Calculations on trigonal Pt3Au2 [P-3m1] ((11-20) in-plane biaxial strain of +2%) with r2SCAN meta-GGA yield an average volume per atom of 16 Å³ per atom.

With MACE-MPA-0 (machine-learned potential), we obtain for orthorhombic Ti3Ir2NiZnAl2 [Amm2] a G_Hill of 60.84 GPa, a Young's modulus E in the Hill approximation of 159.2 GPa, a Hill-averaged Poisson ratio of 0.308, an aggregate compressional wave velocity VP of 4.987 km s⁻¹, an aggregate shear-wave velocity VS of 2.627 km s⁻¹ and a Debye temperature from elastic wave velocities of 356.4 K.

With PET-OMat-S (machine-learned potential), we obtain for LaCoAl5 [P4/mmm] a bulk modulus B0 of 82 GPa.

Calculations on rhombohedral SnZrF6 [R-3] with r2SCAN+D3(BJ) yield a wavenumber of the lowest-lying optical phonon at the Brillouin zone centre (negative if imaginary) of -26.56 1/cm, an ε∞ (isotropic average) of 2.315, an orientationally averaged refractive index in the long-wavelength limit of 1.522 and an optical birefringence (extraordinary minus ordinary) of 0.000.

With r2SCAN meta-GGA, we obtain for tetragonal Ba3PtO4 [I4/mmm] ((001) in-plane biaxial strain of +1%) an average volume per atom of 18 Å³ per atom.

Calculations on tetragonal Mg4IrCu [I422] with BEEF-vdW yield a c-axis resistivity–mean free path product of 50.87 10⁻¹⁶ Ω m².

Calculations on monoclinic C4O6 [P21/c] (2 GPa) with rVV10 yield an average volume per atom of 10 Å³ per atom.

Calculations on tetragonal AgGa2AsTe2 [I-4m2] with r2SCAN meta-GGA (remark: doubtful: the gap is so narrow that the bands may be inverted) yield an effective mass of electrons of 0.03 m₀.